Computed values

When a surface Si atom (bonded to 3 Si, and to O of the adsorbate; level with the adsorbate-free surface's top heavy atom) beside reacted hexafluoroacetylacetone (enol) (turned into C5H3F6O2 (with H from the slab, on Si)) on H–Si(111) (one Si–H bond per top-layer atom) (coverage 0.87 per nm²) is calculated with HSE06 ΔSCF on r2SCAN+rVV10 geometries (remark: its lab check passed, but had no case like this; other products may be lower), the core-level Si 2p3/2 binding energy (from the vacuum level of the adsorbate-free surface, calibrated to one measured line) is 105.03 eV and the core-level Si 2p3/2 binding-energy shift (relative to the substrate's own line) is 0.97 eV.
When a surface Si atom (bonded to 3 O, and to O of the adsorbate; 1.3 Å below the adsorbate-free surface's top heavy atom) beside reacted SiPh(OMe)3 (split into C8H11O2Si (on O) and CH3O (on Si)) on dehydrated amorphous SiO₂ with strained, exposed Si sites and 1.4 free OH/nm² (coverage 0.69 per nm²) is calculated with HSE06 ΔSCF on r2SCAN+rVV10 geometries (remark: its lab check passed, but had no case like this; one small patch, and a learned potential made the glass; the surface is metastable, as it has a lower form; other products may be lower), the core-level Si 2p3/2 binding energy (from the vacuum level of the adsorbate-free surface, calibrated to one measured line) is 108.46 eV and the core-level Si 2p3/2 binding-energy shift (relative to the substrate's own line) is -0.39 eV.